Relaxed structures from a DFT study of interstitial H in amorphous In-Ta oxide (In:Ta = 5:1)

They can include metastable forms and reference structures, such as a clean host or a free molecule. Learned potentials proposed many of the starting structures, and made any amorphous part.

A periodic cell (HIn50O100Ta10, charge -1), relaxed in r2SCAN:
161
Lattice="12.7196 0 0 0 12.7196 0 0 0 12.7196" pbc="T T T"
O 5.058 6.322 0.103
O 9.959 10.268 0.316
In 3.947 2.076 0.441
In 7.137 4.997 0.404
In 8.903 8.443 0.407
O 7.246 11.828 0.592
In 10.41 3.071 0.693
O 3.361 9.182 0.756
Ta 3.408 11.314 0.839
O 3.084 4.04 0.915
O 12.261 2.221 1.062
O 8.511 6.423 1.121
O 8.315 3.392 1.157
O 6.822 8.677 1.323
O 5.722 2.418 1.399
O 9.622 0.854 1.492
In 7.471 1.286 1.525
In 1.245 3.27 1.542
O 3.991 0.126 1.737
In 3.96 5.639 1.799
O 12.08 6.976 1.838
O 12.695 12.31 1.828
In 0.1 10.108 1.856
O 6.096 5.164 2.284
H 8.743 10.432 2.328
In 6.885 10.58 2.27
O 2.165 10.901 2.267
O 10.576 4.135 2.594
In 10.278 6.324 2.641
O 9.434 8.258 2.655
O 2.752 6.928 2.893
In 7.277 7.234 2.862
In 10.951 0.053 2.985
O 2.071 1.885 2.989
O 4.862 10.348 3.003
In 3.109 9.006 3.091
O 11.167 10.441 3.058
O 6.752 12.531 3.062
O 0.836 4.438 3.237
In 5.623 3.252 3.304
In 8.699 3.797 3.365
In 0.707 6.61 3.414
O 0.937 8.885 3.37
In 1.452 12.71 3.499
O 7.632 2.133 3.623
O 3.815 4.405 3.664
O 5.347 7.553 3.667
O 8.44 5.807 3.907
In 4.815 12.491 3.927
Ta 9.544 9.817 3.958
O 9.363 11.826 4.013
O 7.61 9.235 4.137
O 11.803 1.59 4.205
In 11.737 3.728 4.351
O 11.446 5.902 4.44
O 5.011 1.753 4.557
In 2.305 3.171 4.624
In 4.796 5.898 4.731
O 2.985 11.937 4.683
In 7.876 0.313 4.822
O 0.062 11.783 4.81
O 10.982 8.584 4.909
In 5.561 9.379 4.947
In 0.015 9.706 5.051
O 6.249 4.43 5.176
O 3.419 9.08 5.312
O 9.631 3.688 5.405
O 0.578 7.26 5.523
O 5.993 11.384 5.498
O 0.64 3.869 5.807
O 1.588 1.323 6.007
In 8.125 5.198 6.021
O 9.331 10.177 5.971
O 9.801 0.621 6.13
In 12.135 0.638 6.124
Ta 11.305 6.959 6.148
O 3.53 3.204 6.321
O 9.385 6.923 6.289
O 6.388 7.978 6.271
In 5.723 2.582 6.431
O 3.878 6.182 6.516
In 2.851 10.984 6.483
O 7.201 0.994 6.679
In 2.239 7.617 6.7
In 8.243 8.654 6.825
O 1.195 9.669 6.84
O 4.425 0.61 6.957
In 9.327 2.385 7.141
O 11.484 5.311 7.227
O 11.665 2.395 7.388
O 7.511 3.602 7.373
Ta 2.822 1.412 7.482
In 9.55 11.698 7.464
In 6.062 12.07 7.544
Ta 0.031 3.954 7.622
O 11.619 8.044 7.665
O 11.688 11.819 7.658
In 5.451 6.991 7.828
O 1.487 5.701 7.857
O 7.389 6.039 7.937
O 4.394 10.695 7.903
In 3.34 4.578 7.99
O 2.047 12.394 7.962
O 7.704 10.778 8.093
O 1.786 2.957 8.242
O 3.547 8.135 8.254
O 4.638 2.724 8.396
In 12.659 9.745 8.575
O 8.651 8.427 8.851
O 9.68 0.521 8.991
O 9.323 3.46 9.043
O 5.065 5.354 9.014
O 6.063 8.586 9.058
Ta 7.678 4.731 9.287
Ta 4.288 9.454 9.399
In 11.63 0.046 9.635
O 6.183 0.291 9.619
O 12.67 3.885 9.609
O 10.778 9.734 9.632
O 3.213 1.245 9.697
In 10.369 7.597 9.68
O 6.889 2.868 9.849
O 1.113 8.397 9.758
In 1.16 6.297 9.879
Ta 7.541 9.614 9.89
Ta 5.186 1.931 10.036
O 9.172 5.727 9.95
O 0.269 11.141 10.104
O 2.66 4.756 10.216
O 11.839 6.28 10.235
In 2.068 12.218 10.153
In 8.675 1.776 10.295
O 5.78 10.583 10.285
O 3.025 10.398 10.448
O 0.513 1.072 10.48
In 1.697 2.851 10.475
In 10.808 4.375 10.508
O 4.127 8.095 10.92
O 8.105 11.217 10.851
O 6.825 5.15 11.045
In 4.55 5.331 11.045
O 10.252 2.498 11.406
O 4.637 3.182 11.37
O 7.455 8.586 11.469
In 11.445 10.086 11.545
Ta 6.318 12.041 11.555
O 4.942 0.659 11.746
In 2.072 8.703 11.675
O 11.218 12.332 11.732
O 10.528 7.968 11.845
O 7.724 0.888 11.887
O 1.419 6.717 11.999
O 2.137 12.029 12.403
O 1.935 2.062 12.465
O 11.237 4.813 12.527
In 12.104 6.7 12.487
In 0.236 0.621 12.64
In 5.324 8.496 12.593
O 5.099 10.834 12.647
In 9.303 12.162 12.608
O 0.33 9.422 12.685

A periodic cell (HIn50O100Ta10, charge -1), relaxed in HSE06:
161
Lattice="12.7196 0 0 0 12.7196 0 0 0 12.7196" pbc="T T T"
O 5.04 6.314 0.096
O 9.91 10.261 0.278
In 3.956 2.068 0.417
In 7.146 5.003 0.398
In 8.878 8.442 0.39
O 7.224 11.886 0.634
In 10.417 3.095 0.695
O 3.356 9.197 0.735
Ta 3.407 11.323 0.826
O 12.266 2.235 1.038
O 3.111 4.002 0.969
O 8.32 3.398 1.143
O 8.485 6.441 1.133
O 6.814 8.7 1.313
O 5.718 2.342 1.412
O 9.62 0.836 1.498
In 7.48 1.269 1.536
In 1.259 3.25 1.556
O 3.963 0.116 1.744
In 3.972 5.628 1.813
O 12.076 6.98 1.84
O 12.701 12.32 1.82
In 0.1 10.118 1.861
O 2.157 10.894 2.249
O 6.083 5.092 2.254
H 8.743 10.466 2.338
In 6.871 10.596 2.282
O 10.556 4.175 2.587
In 10.282 6.359 2.658
O 9.418 8.273 2.667
O 2.738 6.952 2.823
In 7.307 7.281 2.866
In 10.981 0.065 2.98
O 2.026 1.888 3.03
O 4.854 10.312 2.996
O 11.146 10.429 3.021
In 3.083 9.017 3.074
O 0.824 4.452 3.215
O 6.766 12.502 3.168
In 5.594 3.218 3.282
In 8.671 3.849 3.328
In 0.716 6.619 3.399
O 0.923 8.907 3.384
In 1.474 12.69 3.474
O 7.655 2.159 3.586
O 3.816 4.411 3.687
O 5.383 7.477 3.679
O 8.42 5.829 3.911
Ta 9.54 9.85 3.958
O 9.413 11.854 4.034
In 4.827 12.452 4.001
O 7.599 9.26 4.123
O 11.744 1.626 4.215
In 11.733 3.757 4.327
O 11.45 5.937 4.428
O 5.005 1.74 4.549
In 2.303 3.175 4.638
O 2.96 11.925 4.684
In 7.983 0.428 4.798
In 4.846 5.842 4.763
O 0.021 11.816 4.754
O 10.986 8.632 4.936
In 5.543 9.292 4.932
In 0.02 9.748 5.059
O 6.277 4.381 5.181
O 3.401 9.035 5.286
O 9.639 3.734 5.369
O 0.599 7.243 5.519
O 5.728 11.244 5.585
O 0.641 3.883 5.787
O 1.569 1.329 6.022
In 8.13 5.2 6.023
O 9.283 10.203 5.966
In 12.146 0.664 6.107
Ta 11.321 6.983 6.14
O 9.764 0.691 6.155
O 3.529 3.198 6.326
O 9.398 6.923 6.306
O 6.424 7.945 6.281
In 5.728 2.542 6.423
O 3.895 6.179 6.514
In 2.912 10.974 6.481
O 7.123 0.905 6.611
In 2.273 7.632 6.654
In 8.263 8.655 6.836
O 1.209 9.696 6.822
O 4.408 0.62 6.966
In 9.441 2.488 7.128
O 11.508 5.33 7.209
O 11.679 2.436 7.356
O 7.572 3.566 7.36
In 9.526 11.745 7.449
Ta 2.807 1.407 7.48
In 6.03 12.032 7.537
Ta 0.064 3.996 7.608
O 11.656 8.051 7.641
O 11.659 11.864 7.616
In 5.454 6.995 7.841
O 1.49 5.669 7.87
In 3.343 4.57 7.989
O 7.363 5.982 7.954
O 4.34 10.732 7.988
O 2.054 12.4 7.957
O 7.705 10.796 8.113
O 1.794 2.959 8.244
O 3.556 8.159 8.224
O 4.68 2.742 8.393
In 12.71 9.691 8.589
O 8.656 8.446 8.863
O 9.705 0.481 9.036
O 4.988 5.399 9.032
O 6.046 8.602 9.044
O 9.357 3.455 9.056
Ta 7.711 4.697 9.298
Ta 4.263 9.443 9.427
In 11.653 0.007 9.62
O 6.163 0.278 9.62
O 12.663 3.876 9.591
O 3.221 1.255 9.689
In 10.352 7.585 9.716
O 10.85 9.67 9.651
O 6.921 2.843 9.848
O 1.175 8.37 9.752
O 9.185 5.712 9.948
In 1.164 6.284 9.894
Ta 7.511 9.614 9.889
Ta 5.198 1.925 10.021
O 0.288 11.136 10.058
In 2.081 12.215 10.139
O 11.844 6.285 10.229
In 8.707 1.763 10.291
O 2.637 4.741 10.255
O 5.763 10.573 10.302
O 0.515 1.056 10.479
In 1.685 2.839 10.466
In 10.83 4.372 10.51
O 3.011 10.396 10.48
O 4.123 8.104 10.934
O 8.075 11.189 10.878
O 6.841 5.122 11.039
In 4.545 5.303 11.053
O 10.236 2.525 11.423
O 4.659 3.174 11.361
O 7.446 8.571 11.453
In 11.431 10.082 11.559
Ta 6.321 12.046 11.557
O 4.955 0.667 11.737
In 2.059 8.704 11.691
O 11.228 12.309 11.733
O 7.751 0.855 11.858
O 10.518 7.948 11.87
O 1.391 6.736 12.005
O 2.143 12.046 12.396
O 1.938 2.075 12.459
O 11.24 4.818 12.516
In 12.095 6.692 12.498
In 0.238 0.627 12.63
In 5.307 8.494 12.605
In 9.304 12.166 12.613
O 0.321 9.456 12.687
O 5.107 10.854 12.657

A periodic cell (HIn50O100Ta10, charge +1), relaxed in r2SCAN:
161
Lattice="12.7196 0 0 0 12.7196 0 0 0 12.7196" pbc="T T T"
O 0.329 9.411 0.001
O 5.109 10.852 0.002
O 5.075 6.311 0.098
In 7.139 5.047 0.401
In 8.912 8.478 0.418
In 3.918 2.077 0.45
O 9.987 10.307 0.478
O 7.316 11.762 0.598
In 10.382 3.094 0.682
O 3.359 9.171 0.778
O 3.028 4.034 0.889
Ta 3.375 11.308 0.865
O 12.209 2.182 1.1
O 8.292 3.45 1.164
O 8.524 6.484 1.168
O 6.837 8.713 1.322
O 9.572 0.941 1.397
O 5.69 2.463 1.401
In 7.433 1.331 1.498
In 1.202 3.256 1.538
O 3.922 0.144 1.752
In 3.937 5.607 1.759
O 12.071 6.96 1.862
In 0.083 10.095 1.889
O 12.657 12.309 1.854
In 6.739 10.616 2.236
O 6.089 5.222 2.297
O 2.123 10.896 2.286
O 10.565 4.13 2.618
In 10.271 6.344 2.673
O 9.535 8.386 2.687
In 7.224 7.219 2.837
In 10.848 0.187 2.85
O 2.051 1.894 2.995
O 2.803 6.878 2.962
O 4.779 10.385 3.02
O 6.657 12.566 2.995
In 3.127 8.973 3.102
O 0.812 4.41 3.248
In 5.627 3.269 3.315
O 0.958 8.823 3.339
O 11.283 10.572 3.268
In 8.672 3.814 3.369
In 0.725 6.558 3.409
In 1.463 12.715 3.459
O 7.653 2.107 3.602
O 3.804 4.381 3.642
O 5.362 7.623 3.697
O 9.202 11.716 3.67
O 8.457 5.855 3.905
O 7.617 9.476 3.887
In 4.757 12.535 3.935
Ta 9.638 9.788 4.041
O 11.823 1.497 4.203
H 12.093 11.35 4.282
In 11.713 3.702 4.361
O 11.457 5.912 4.471
O 5.021 1.772 4.571
In 2.291 3.174 4.627
In 4.741 5.923 4.674
O 2.944 11.962 4.714
In 7.824 0.224 4.771
In 5.591 9.434 4.944
O 0.134 11.614 4.892
O 11.029 8.599 4.964
O 6.236 4.466 5.139
In 0.22 9.406 5.176
O 3.433 9.098 5.325
O 9.612 3.669 5.409
O 0.62 7.245 5.545
O 6.043 11.443 5.478
O 0.601 3.833 5.811
O 9.78 0.524 6.03
O 1.538 1.285 6.037
In 8.103 5.199 6.013
O 9.284 10.16 5.952
In 12.131 0.642 6.163
Ta 11.291 6.89 6.207
O 6.446 8.042 6.242
O 3.501 3.179 6.325
O 9.391 6.93 6.296
In 5.711 2.588 6.433
O 3.919 6.165 6.515
In 2.904 10.965 6.51
O 7.24 1.003 6.665
In 2.265 7.539 6.797
In 8.265 8.638 6.931
O 4.43 0.599 6.958
O 1.286 9.619 6.956
In 9.233 2.312 7.104
O 11.487 5.286 7.276
O 11.617 2.371 7.4
O 7.455 3.613 7.355
Ta 2.818 1.389 7.492
In 9.547 11.695 7.479
Ta 0.022 3.888 7.643
In 6.088 12.086 7.559
O 11.643 8.044 7.661
O 11.679 11.83 7.656
In 5.488 7.001 7.797
O 1.512 5.687 7.872
O 7.422 6.066 7.912
O 4.457 10.681 7.915
In 3.365 4.559 8
O 2.07 12.363 7.972
O 7.728 10.76 8.099
O 1.765 2.934 8.245
O 3.608 8.108 8.278
O 4.616 2.707 8.399
In 12.686 9.703 8.639
O 8.681 8.421 8.918
O 9.664 0.544 8.963
O 9.279 3.446 9.008
O 5.126 5.342 8.995
O 6.098 8.588 9.063
Ta 7.66 4.729 9.27
Ta 4.311 9.445 9.419
In 11.621 0.044 9.635
O 6.176 0.272 9.639
O 12.668 3.878 9.624
O 3.201 1.233 9.7
In 10.379 7.582 9.74
O 10.802 9.713 9.678
O 6.862 2.866 9.839
O 1.152 8.354 9.783
O 9.169 5.711 9.943
In 1.167 6.255 9.912
Ta 7.554 9.615 9.926
Ta 5.172 1.918 10.045
O 0.266 11.138 10.121
O 2.686 4.737 10.207
In 2.066 12.201 10.164
In 8.643 1.778 10.29
O 11.846 6.271 10.271
O 5.791 10.563 10.342
O 0.502 1.065 10.483
In 1.7 2.838 10.485
In 10.79 4.363 10.497
O 3.036 10.386 10.454
O 4.145 8.089 10.936
O 8.129 11.228 10.857
O 6.836 5.149 11.044
In 4.58 5.322 11.024
O 10.222 2.497 11.396
O 4.624 3.167 11.376
O 7.481 8.583 11.495
In 11.442 10.089 11.599
Ta 6.308 12.039 11.583
In 2.078 8.68 11.7
O 11.208 12.316 11.731
O 4.927 0.642 11.765
O 7.68 0.89 11.903
O 10.54 7.994 11.892
O 1.428 6.694 12.036
O 2.114 12.008 12.415
O 1.902 2.047 12.477
O 11.228 4.806 12.524
In 12.11 6.685 12.511
In 0.225 0.614 12.638
In 5.325 8.493 12.601
In 9.297 12.165 12.574

A periodic cell (HIn50O100Ta10, charge +1), relaxed in HSE06:
161
Lattice="12.7196 0 0 0 12.7196 0 0 0 12.7196" pbc="T T T"
In 5.108 8.475 0.003
O 0.375 9.496 0.019
O 5.071 10.886 0.049
O 4.92 6.332 0.108
In 3.923 2.069 0.445
In 7.18 4.992 0.393
In 8.944 8.501 0.474
O 9.983 10.343 0.47
O 7.317 11.744 0.578
In 10.394 3.089 0.67
O 3.258 9.213 0.777
Ta 3.333 11.338 0.864
O 3.039 3.979 0.976
O 12.209 2.174 1.089
O 8.515 6.463 1.143
O 8.322 3.428 1.172
O 6.793 8.694 1.196
O 9.574 0.923 1.376
O 5.696 2.438 1.403
In 7.443 1.325 1.495
In 1.206 3.208 1.568
O 3.874 0.164 1.757
In 3.912 5.592 1.796
O 12.087 6.921 1.9
In 0.113 10.118 1.923
O 12.681 12.334 1.876
O 6.086 5.196 2.229
In 6.675 10.604 2.172
O 2.123 10.925 2.321
O 10.574 4.132 2.617
O 9.467 8.371 2.649
In 10.275 6.364 2.711
In 7.22 7.16 2.749
In 10.858 0.198 2.829
O 2.797 6.937 2.923
O 4.765 10.349 3.017
O 6.633 12.551 2.973
O 2.012 1.89 3.068
O 0.839 4.418 3.242
In 3.071 9.024 3.172
O 11.24 10.594 3.191
In 5.632 3.267 3.296
In 8.698 3.801 3.375
In 0.755 6.574 3.417
O 0.931 8.877 3.417
In 1.454 12.707 3.518
O 7.662 2.108 3.579
O 3.835 4.426 3.683
O 5.444 7.579 3.712
O 9.232 11.78 3.706
O 7.615 9.56 3.806
O 8.459 5.837 3.877
In 4.753 12.529 3.943
Ta 9.628 9.818 3.989
O 11.799 1.51 4.204
In 11.745 3.698 4.327
H 12.069 11.33 4.267
O 11.479 5.897 4.465
O 5.027 1.775 4.55
In 2.307 3.213 4.633
In 7.807 0.237 4.731
In 4.813 5.921 4.725
O 2.952 11.955 4.745
O 10.982 8.575 4.826
In 5.637 9.419 4.921
O 0.081 11.589 4.897
O 6.275 4.445 5.11
O 3.498 9.086 5.337
In 0.143 9.374 5.283
O 9.601 3.676 5.422
O 0.675 7.209 5.522
O 6.009 11.431 5.47
O 0.601 3.84 5.799
O 9.287 10.174 5.899
O 9.78 0.589 6.041
In 8.112 5.164 6.018
O 1.506 1.278 6.07
In 12.097 0.665 6.16
Ta 11.336 6.87 6.177
O 3.496 3.186 6.331
O 9.436 6.852 6.278
O 6.494 8.069 6.261
In 5.694 2.563 6.423
O 3.978 6.175 6.548
In 2.945 10.929 6.529
O 7.229 0.982 6.622
In 2.301 7.541 6.82
In 8.372 8.578 6.83
O 4.436 0.632 6.955
O 1.34 9.607 6.97
In 9.214 2.335 7.112
O 11.571 5.349 7.311
O 11.626 2.415 7.408
O 7.408 3.583 7.358
O 11.718 8.256 7.354
In 9.531 11.751 7.428
Ta 2.808 1.385 7.489
In 6.082 12.096 7.533
Ta 0.057 3.89 7.63
O 11.635 11.872 7.648
In 5.543 7.027 7.828
O 1.561 5.691 7.873
O 7.44 6.026 7.917
In 3.396 4.567 8.022
O 4.494 10.697 7.955
O 2.115 12.351 7.962
O 7.759 10.838 8.101
O 1.761 2.934 8.244
O 3.678 8.132 8.275
O 4.599 2.717 8.411
In 12.68 9.605 8.68
O 8.742 8.489 8.788
O 9.662 0.574 8.965
O 9.234 3.478 8.999
O 5.17 5.348 9.028
O 6.138 8.576 9.131
Ta 7.582 4.698 9.29
Ta 4.348 9.45 9.449
In 11.612 0.033 9.625
O 6.117 0.246 9.641
O 12.689 3.939 9.628
O 3.177 1.228 9.69
O 1.195 8.286 9.732
O 6.837 2.837 9.848
O 10.855 9.548 9.787
Ta 7.62 9.678 9.849
In 1.068 6.199 9.902
Ta 5.134 1.893 10.044
O 9.051 5.663 10.077
In 10.096 7.559 10.068
O 0.247 11.123 10.062
In 2.042 12.185 10.132
O 2.672 4.733 10.205
O 11.729 6.311 10.237
In 8.63 1.778 10.293
O 3.028 10.391 10.426
O 5.832 10.499 10.433
O 0.493 1.057 10.468
In 1.692 2.831 10.484
In 10.774 4.37 10.471
O 8.115 11.306 10.825
In 4.546 5.291 11.049
O 4.112 8.126 10.96
O 6.753 5.103 11.097
O 8.008 8.601 11.3
O 10.185 2.531 11.383
O 4.583 3.14 11.368
Ta 6.304 12.037 11.592
In 2.027 8.675 11.654
In 11.454 10.087 11.653
O 11.217 12.316 11.718
O 4.919 0.639 11.765
O 7.664 0.897 11.909
O 1.39 6.691 11.997
O 10.631 7.96 12.093
O 2.093 12.024 12.395
O 1.894 2.058 12.472
O 11.279 4.752 12.492
In 9.293 12.171 12.545
In 0.228 0.613 12.631
In 12.133 6.608 12.565

A periodic cell (HIn50O100Ta10, charge +1), relaxed in r2SCAN:
161
Lattice="12.7196 0 0 0 12.7196 0 0 0 12.7196" pbc="T T T"
O 0.307 9.421 0.004
O 5.037 6.33 0.089
In 8.827 8.425 0.287
In 3.948 2.071 0.446
In 7.148 4.954 0.378
O 9.887 10.252 0.404
O 7.31 11.778 0.618
In 10.385 3.03 0.688
O 3.349 9.183 0.764
O 3.056 4.029 0.883
Ta 3.399 11.314 0.852
O 12.261 2.236 1.029
O 8.5 6.463 1.145
O 8.305 3.399 1.195
O 6.827 8.661 1.31
O 5.725 2.43 1.402
O 9.626 0.879 1.489
In 7.461 1.274 1.542
In 1.245 3.251 1.555
O 4.002 0.122 1.745
In 3.904 5.632 1.749
O 12.013 6.976 1.845
In 0.174 10.193 1.875
O 12.715 12.351 1.86
O 6.066 5.188 2.239
H 10.705 8.504 2.237
In 6.752 10.561 2.209
O 2.189 10.919 2.309
O 9.789 8.38 2.544
O 10.571 4.029 2.632
In 10.244 6.161 2.57
In 7.13 7.091 2.775
In 10.945 0.081 2.971
O 2.082 1.889 3.002
O 2.767 6.895 2.951
O 6.719 12.49 3.033
In 3.105 8.983 3.111
O 4.832 10.325 3.057
O 11.226 10.482 3.12
O 0.815 4.439 3.236
In 5.614 3.257 3.302
O 0.937 8.859 3.341
In 8.691 3.729 3.423
In 0.683 6.6 3.408
In 1.457 0.022 3.575
O 7.621 2.066 3.638
O 3.8 4.383 3.624
O 5.348 7.588 3.713
O 8.457 5.815 3.842
O 7.784 9.337 3.777
O 9.255 11.735 3.802
In 4.8 12.521 3.924
Ta 9.647 9.844 4.096
O 11.82 1.548 4.231
In 11.749 3.706 4.38
O 11.424 5.908 4.428
O 5.014 1.765 4.568
In 2.305 3.171 4.64
In 4.709 5.896 4.698
O 3.013 11.939 4.714
In 7.832 0.222 4.832
O 0.142 11.74 4.893
O 11.014 8.64 4.984
In 5.553 9.414 4.961
O 6.248 4.471 5.112
In 0.114 9.66 5.081
O 3.414 9.084 5.327
O 9.607 3.677 5.426
O 0.565 7.28 5.527
O 6.103 11.399 5.489
O 0.635 3.866 5.819
O 1.612 1.334 5.997
In 8.11 5.215 5.998
O 9.27 10.184 5.994
O 9.765 0.535 6.076
In 12.154 0.6 6.153
O 9.4 6.927 6.242
Ta 11.327 6.912 6.176
O 6.455 8.048 6.226
O 3.543 3.229 6.326
In 5.718 2.599 6.434
O 3.892 6.196 6.519
In 2.839 10.982 6.508
O 7.222 1.015 6.699
In 2.222 7.593 6.746
In 8.286 8.597 6.925
O 1.216 9.638 6.902
O 4.443 0.614 6.961
In 9.252 2.327 7.118
O 11.49 5.292 7.238
O 11.645 2.364 7.374
O 7.459 3.636 7.352
Ta 2.839 1.417 7.487
In 9.547 11.701 7.524
Ta 0.02 3.899 7.642
In 6.071 12.083 7.566
O 11.592 8.02 7.695
O 11.673 11.812 7.685
In 5.466 7.018 7.784
O 1.498 5.711 7.868
O 7.409 6.088 7.893
O 4.412 10.703 7.896
In 3.353 4.588 8.002
O 2.046 12.409 7.96
O 7.713 10.779 8.122
O 1.775 2.954 8.242
O 3.562 8.135 8.252
O 4.615 2.72 8.408
In 12.653 9.739 8.61
O 8.666 8.422 8.921
O 9.673 0.535 9.001
O 9.281 3.445 9.011
O 5.124 5.362 8.994
O 6.065 8.618 9.016
Ta 7.655 4.742 9.251
Ta 4.278 9.459 9.398
O 6.203 0.289 9.646
O 12.65 3.865 9.623
In 11.621 0.042 9.665
O 3.211 1.239 9.706
In 10.407 7.585 9.68
O 10.779 9.738 9.664
O 6.866 2.879 9.833
O 1.1 8.378 9.78
O 9.166 5.722 9.904
In 1.166 6.281 9.899
Ta 7.523 9.631 9.889
Ta 5.175 1.924 10.045
O 0.266 11.142 10.125
O 2.679 4.75 10.207
In 2.059 12.217 10.155
In 8.634 1.78 10.293
O 11.845 6.248 10.275
O 5.764 10.587 10.314
O 0.505 1.072 10.492
In 1.702 2.845 10.485
In 10.771 4.363 10.513
O 3.018 10.401 10.45
O 4.109 8.094 10.901
O 8.109 11.2 10.875
O 6.84 5.154 11.044
In 4.573 5.33 11.022
O 10.229 2.482 11.394
O 4.65 3.178 11.38
O 7.367 8.557 11.45
In 11.415 10.076 11.595
Ta 6.321 12.036 11.58
In 2.048 8.703 11.686
O 4.939 0.638 11.764
O 10.519 7.976 11.845
O 11.223 12.301 11.768
O 7.711 0.877 11.915
O 1.407 6.707 12.03
O 2.125 12.01 12.419
O 1.947 2.039 12.467
In 12.087 6.676 12.487
In 0.254 0.62 12.646
O 11.063 4.861 12.566
In 5.302 8.488 12.564
In 9.315 12.169 12.613
O 5.134 10.826 12.716

A periodic cell (HIn50O100Ta10, charge +1), relaxed in HSE06:
161
Lattice="12.7196 0 0 0 12.7196 0 0 0 12.7196" pbc="T T T"
O 0.308 9.46 0.012
O 4.961 6.347 0.069
In 8.802 8.409 0.272
In 3.961 2.065 0.431
In 7.198 4.918 0.357
O 9.842 10.231 0.369
O 7.299 11.79 0.63
In 10.4 3.042 0.685
O 3.336 9.208 0.743
Ta 3.393 11.317 0.843
O 3.077 3.989 0.94
O 12.268 2.242 1.014
O 8.499 6.456 1.133
O 8.324 3.381 1.197
O 6.803 8.643 1.308
O 5.731 2.383 1.414
O 9.626 0.853 1.486
In 7.472 1.252 1.557
In 1.257 3.226 1.572
O 3.987 0.109 1.755
In 3.897 5.628 1.751
O 12.006 6.962 1.845
In 0.176 10.211 1.885
O 0.01 12.366 1.873
O 6.065 5.16 2.174
H 10.677 8.532 2.246
In 6.732 10.555 2.2
O 2.192 10.917 2.309
O 10.568 4.054 2.63
In 10.242 6.187 2.606
O 9.776 8.379 2.567
In 7.105 7.037 2.727
O 2.753 6.924 2.896
In 10.961 0.096 2.968
O 2.046 1.888 3.049
In 3.085 8.996 3.116
O 4.834 10.289 3.065
O 11.187 10.489 3.06
O 6.723 12.473 3.055
O 0.821 4.452 3.217
In 5.61 3.244 3.285
In 8.703 3.728 3.421
In 0.686 6.612 3.394
O 0.923 8.883 3.356
In 1.474 0.002 3.58
O 7.638 2.068 3.625
O 3.817 4.398 3.639
O 8.443 5.81 3.824
O 5.392 7.536 3.751
O 7.8 9.42 3.762
O 9.302 11.781 3.866
In 4.809 12.505 3.947
Ta 9.647 9.876 4.098
O 11.771 1.575 4.244
In 11.772 3.726 4.355
O 11.437 5.923 4.426
O 5.024 1.76 4.556
In 2.316 3.177 4.652
In 4.746 5.864 4.735
O 3.015 11.931 4.729
In 7.834 0.242 4.827
O 0.108 11.755 4.863
O 11.021 8.671 4.989
In 5.555 9.39 4.962
O 6.274 4.446 5.091
In 0.117 9.679 5.097
O 3.416 9.071 5.317
O 9.598 3.713 5.417
O 0.581 7.28 5.525
O 6.061 11.374 5.492
O 0.647 3.876 5.802
O 1.603 1.335 6.019
In 8.111 5.222 5.994
O 9.272 10.193 6.004
O 9.746 0.584 6.117
In 12.139 0.617 6.146
O 9.409 6.927 6.243
Ta 11.341 6.93 6.17
O 3.551 3.234 6.33
O 6.474 8.073 6.259
In 5.715 2.578 6.427
O 3.914 6.198 6.532
In 2.857 10.974 6.521
O 7.19 0.993 6.674
In 2.241 7.592 6.736
In 8.313 8.602 6.928
O 1.221 9.65 6.898
O 4.441 0.629 6.964
In 9.274 2.381 7.095
O 11.523 5.311 7.22
O 11.65 2.402 7.346
O 7.463 3.626 7.341
Ta 2.836 1.419 7.488
In 9.537 11.735 7.521
Ta 0.038 3.913 7.625
In 6.062 12.074 7.551
O 11.604 8.027 7.679
O 11.657 11.843 7.67
In 5.472 7.03 7.804
O 1.519 5.711 7.878
O 7.391 6.056 7.895
O 4.414 10.714 7.903
In 3.357 4.586 8.016
O 2.07 12.413 7.961
O 7.717 10.8 8.137
O 1.781 2.961 8.238
O 3.57 8.162 8.232
O 4.625 2.728 8.41
In 12.682 9.701 8.629
O 8.67 8.44 8.927
O 9.279 3.426 8.997
O 5.091 5.387 9.014
O 6.053 8.627 9.025
O 9.687 0.484 9.066
Ta 7.66 4.715 9.246
Ta 4.264 9.469 9.407
O 6.183 0.287 9.644
O 12.645 3.859 9.603
In 11.63 0.004 9.673
O 3.205 1.252 9.705
In 10.391 7.573 9.702
O 10.833 9.683 9.692
O 6.876 2.862 9.832
O 1.138 8.361 9.776
O 9.164 5.693 9.89
In 1.16 6.271 9.906
Ta 7.501 9.637 9.884
Ta 5.175 1.916 10.036
O 0.278 11.142 10.093
In 2.055 12.228 10.146
O 2.663 4.737 10.231
In 8.643 1.768 10.29
O 11.838 6.246 10.261
O 5.752 10.593 10.316
O 3.004 10.422 10.431
O 0.496 1.064 10.501
In 1.687 2.837 10.48
In 10.779 4.353 10.499
O 4.093 8.139 10.903
O 8.085 11.186 10.885
O 6.847 5.128 11.049
In 4.572 5.295 11.032
O 10.197 2.511 11.4
O 4.664 3.166 11.378
O 7.356 8.563 11.443
In 11.4 10.056 11.618
Ta 6.322 12.039 11.58
In 2.033 8.705 11.691
O 4.947 0.644 11.757
O 11.233 12.274 11.787
O 7.722 0.852 11.901
O 10.508 7.948 11.863
O 1.371 6.724 12.025
O 2.127 12.018 12.416
O 1.951 2.047 12.464
O 11.08 4.843 12.538
In 12.07 6.654 12.494
In 0.258 0.62 12.647
In 5.28 8.485 12.563
In 9.31 12.159 12.612
O 5.131 10.842 12.718
